HfTi5In6 (Immm), (001)-oriented surface, t_film = 12.6 Å by HSE12 => electron work function 4.22 eV
TaSe3 (P21/m), Y substituting for Ta (site 2 of 2), 1 in 8 by MACE-MPA-0 (machine-learned potential) (remark: doubtful: it includes the strain energy of another functional's geometry) => substitution energy -1.43 eV
Pb8Sn2Se6TeS3 (Pm) by DFT-r2SCAN (remark: doubtful: it includes the strain energy of another functional's geometry) => energy of mixing ΔE_mix (reference states: Pb4SnSe3Te2 and Pb4SnSe3S2, both in space group R3m) 8.075 meV/atom
InGa4As3Sb2 (R3m), Pb_Ga center (next to 3 As and 1 Sb), 1 out of 12 by DFT-r2SCAN => density of states N(E) averaged over approximately E_F ± 0.4 eV 0.096 states/eV per atom
Pd5Cu2Sb (Fmmm), Zn_Cu center, 1 out of 8 by DFT-r2SCAN => substitution energy -1.10 eV
Al6PAs5 (C2), (100)-oriented surface, t_film = 12.0 Å by DFT-PBEsol => E_surf 0.82 J/m^2
BaCaLa (P4/nmm), Ca_La^× center, 24-site supercell by DFT-PBEsol => density of states N(E) averaged over approximately E_F ± 0.4 eV 1.529 states/eV per atom
Sr2NiSi3 (Pmm2), Vac_Si^× center (next to 2 Ni and 1 Si), 24-site supercell by DFT-HSE06 => density of states N(E) averaged over approximately E_F ± 0.4 eV 0.305 states/eV per atom
Ti2Pt3Zn (C2/m), (100)-oriented surface, t_film = 4.1 Å by DFT-HSE06 (remark: doubtful: it includes the strain energy of another functional's geometry) => E_surf 1.86 J/m^2
La2Rh3PdGa4 (C222) by DFT-PBEsol => c-axis lattice parameter 10.27 Å
Be3Zn4Te7 (R3m) by TPSSh => calculated max. energy gap near E_F 2.494 eV, calculated E_LUMO − E_HOMO 2.494 eV
YUBi2 (P4/mmm) by DFT-HSE06 => calculated band gap 0.00 eV
HgP2 (P43212), (001)-oriented surface, t_film = 4.9 Å by DFT-HSE06 => mean nearest-neighbor separation 2.276 Å, film thickness measured between the outermost atomic centers 2.724 Å, smallest interatomic separation 2.171 Å
MgMnSn (P4/nmm) by DFT-PBEsol => density of states N(E) averaged over approximately E_F ± 0.4 eV 0.643 states/eV per atom, spin polarization around the Fermi energy -23.23 %, maximum site-projected spin moment 2.467 μ_B
CoPt3Ni2 (C2/m), neutral Ni vacancy (site 3 of 3), 36-atom cell by DFT-r2SCAN (remark: doubtful) => net magnetic moment of the simulation cell (spin only) 29.4 μ_B
D03 Ta3W (Fm-3m), (110)-oriented surface, t_film = 6.9 Å by MGGAC => electron work function 4.99 eV
Pd2Se3 (R-3c), (0001)-oriented surface, t_film = 5.5 Å by DFT-r2SCAN => E_surf 0.58 J/m^2
Fe4Pt4Ni (I4/mmm), (100) surface, 8.1 Å film by HISS => calculated band gap 0.00 eV
δ′-Ti2N (I41/amd), Al_Ti center, Al doping level: 25% by MS1 => density of states N(E) averaged over approximately E_F ± 0.4 eV 0.424 states/eV per atom
TiVZn6 (P-6m2), Va_Zn^× center (site 2 of 2), 24-atom supercell, referenced to the pure elements by DFT-r2SCAN => formation enthalpy 0.96 eV
ordered Cd0.25Zn0.75S (Cm), (010)-oriented surface, t_film = 5.8 Å by GAM (remark: doubtful: it includes the strain energy of another functional's geometry) => E_surf 0.37 J/m^2
Pt4GaSn (P4/mmm), (101)-oriented surface, t_film = 6.8 Å by DFT-r2SCAN => E_surf 1.00 J/m^2
Nb5Mo (P4/mmm), Ti substituting for Nb (site 1 of 3), 1 in 20 by r2SCAN+rVV10 => density of states N(E) averaged over approximately E_F ± 0.4 eV 1.179 states/eV per atom
NbZn7Se8 (Cm), close pair by DFT-r2SCAN (remark: doubtful) => maximum site-projected spin moment 1.982 μ_B, pair interaction energy E_int (negative values indicate attraction) -0.854 eV